DFT results

Formula, Symmetry, Method, Modulus of elasticity in shear [GPa], Elastic modulus (E) [GPa]
Fe2Rh3Al5, P4/mmm, r²SCAN, 92, 233
monoclinic molybdenum oxydibromide (MoOBr₂), "C2/c, no. 15", r2SCAN+U+rVV10, 29, 73
orthorhombic cobalt arsenide (CoAs), "Pnma, no. 62", r²SCAN, 87, 220
rhombohedral LiMgGeNbO₆, "R3, no. 146", GGA-PBEsol, 99, 247
trigonal Mg₃B₂I₁₂, "P3̄, no. 147", r²SCAN, 5, 12
orthorhombic manganese germanium nitride, -, r²SCAN, 76, 198
Mg9SiSb2N2, P-3m1, r2SCAN+rVV10, 52, 126
marcasite manganese diantimonide, -, GGA-PBEsol, 57, 138